Task: estimate the DFT (r2SCAN) result for an O atom (bonded to 3 Ga at 1.87 to 1.96 Å) in amorphous InGaZnO4 of low density (4.75 g/cm³) (defect-free, quenched sample 7) (remark: such values missed their lab check; a learned potential made the glass).
Answer: NQCC C_Q for ¹⁷O 5.14 MHz and quadrupolar asymmetry parameter η_Q 0.14